DFT results

With DFT-r2SCAN, we obtain for Al2ScLa2 (space group #127) a principal EFG component Vzz at the La site of 9.35 ×10²¹ V/m², a η of the EFG at La of 0.41, a magnitude of the La quadrupole coupling constant of 46.6 MHz, a highest NQR transition frequency for La of 9.81 MHz, a principal EFG component Vzz at the Sc site of 4.06 ×10²¹ V/m² and a η of the EFG at Sc of 0.00. Calculations on Pd13La3B2 (space group #191) with DFT-r2SCAN yield a principal EFG component Vzz at the B site of -0.59 ×10²¹ V/m², a η of the EFG at B of 0.00, a magnitude of the B quadrupole coupling constant of 0.578 MHz and a highest NQR transition frequency for B of 0.289 MHz.